Q: What does PBE+rVV10L give for a 2D sheet of SnCuO2 (Cm) (2-layer)?
A: The density of states at the Fermi energy is 0.276 states/eV per atom.

Q: What does DFT (LDA) give for the (111) surface of NiSi2 (Fm-3m) (9.3 Å film)?
A: The density of states at the Fermi energy is 0.297 states/eV per atom.

Task: estimate the LDA (VWN) result for the (010) facet of NiSi (nickel monosilicide) (Pmmn) (8.2 Å thick layer).
Answer: density of states at the Fermi energy 0.267 states/eV per atom

Q: What does DFT-r2SCAN give for the (11-20) surface of ScNbC2 (R-3m) (4.8 Å film)?
A: The density of states at the Fermi energy is 0.489 states/eV per atom.

Task: estimate the PBE+D3(BJ) result for FeNbSe4 (Cm).
Answer: density of states at the Fermi energy 0.321 states/eV per atom

Q: What does DFT-r2SCAN give for the (010) surface of CsK4 (C2/m) (11.0 Å film) (remark: doubtful)?
A: The density of states at the Fermi energy is 1.027 states/eV per atom.

Q: What does DFT-PBEsol give for the (010) surface of orthorhombic PtSi (Pnma) (3.6 Å film) (remark: doubtful)?
A: The density of states at the Fermi energy is 0.650 states/eV per atom.

Task: estimate the DFT-PBEsol result for a (001)-oriented PdAg2 surface (Immm) (17.3 Å thick layer).
Answer: density of states at the Fermi energy 0.286 states/eV per atom

Task: estimate the DFT-PBE result for α-molybdenum disilicide.
Answer: density of states at the Fermi energy 0.082 states/eV per atom

Q: What does vdW-DF give for a (111) film of Co (about 10 Å thick, with Pd for the outermost Co)?
A: The density of states at the Fermi energy is 1.034 states/eV per atom, the degree of spin polarisation around EF is -66.27 % and the largest single-site spin moment (m_max) is 1.730 Bohr magnetons.

Q: What does DFT-r2SCAN give for a 2D sheet of SbGaSe2Te (R3m) (2-layer)?
A: The density of states at the Fermi energy is 0.147 states/eV per atom.

Task: estimate the DFT-PBE result for hexagonal Ag2O (P-3m1).
Answer: density of states at the Fermi energy 0.691 states/eV per atom and average Fermi velocity 3.515 10⁵ m/s

Q: What does DFT-PBEsol give for a (001)-oriented NaCl-type aluminum arsenide surface (13.1 Å thick layer) (remark: doubtful)?
A: The density of states at the Fermi energy is 0.372 states/eV per atom.

Q: What does DFT-r2SCAN give for Zr2CN (P4/mmm)?
A: The density of states at the Fermi energy is 0.234 states/eV per atom and the average Fermi velocity is 8.580 10⁵ m/s.

Q: What does DFT-PBEsol give for a (110)-oriented film of GeSe2 (germanium diselenide) (thickness of about 7 Å, with substitution of the outermost Se by S)?
A: The density of states at the Fermi energy is 0.347 states/eV per atom.

Task: estimate the DFT-PBEsol result for the (111) facet of Ni (nickel) (10.0 Å thick layer).
Answer: density of states at the Fermi energy 1.698 states/eV per atom, degree of spin polarisation around EF -79.65 % and largest single-site spin moment (m_max) 0.683 Bohr magnetons

Task: estimate the revPBE result for a (001)-oriented fcc iron surface (14.0 Å thick layer) (remark: not the ground state).
Answer: density of states at the Fermi energy 1.017 states/eV per atom, degree of spin polarisation around EF -44.89 % and largest single-site spin moment (m_max) 2.748 Bohr magnetons

Task: estimate the DFT-PBE result for a (110)-oriented RuCoGa2 surface (P4/mmm) (4.1 Å thick layer).
Answer: density of states at the Fermi energy 1.636 states/eV per atom

Task: estimate the revPBE result for TaMoCN (P3m1).
Answer: density of states at the Fermi energy 0.248 states/eV per atom

Task: estimate the RPBE result for a (100)-oriented TiNbS4 surface (Cmmm) (12.5 Å thick layer).
Answer: density of states at the Fermi energy 0.536 states/eV per atom

Task: estimate the DFT-PBEsol result for a (110)-oriented Mn2GaAl surface (Pmmm) (13.0 Å thick layer) (remark: doubtful).
Answer: density of states at the Fermi energy 0.664 states/eV per atom and degree of spin polarisation around EF -48.18 %

Q: What does PBE+D3(BJ) give for 1T-platinum diselenide (P-3m1)?
A: The density of states at the Fermi energy is 0.286 states/eV per atom and the average Fermi velocity is 4.084 10⁵ m/s.

Q: What does DFT-PBE give for Pt2GeSi (P21/m)?
A: The density of states at the Fermi energy is 0.237 states/eV per atom.

Q: What does DFT (LDA) give for TaMoSe4 (Cm)?
A: The density of states at the Fermi energy is 0.543 states/eV per atom.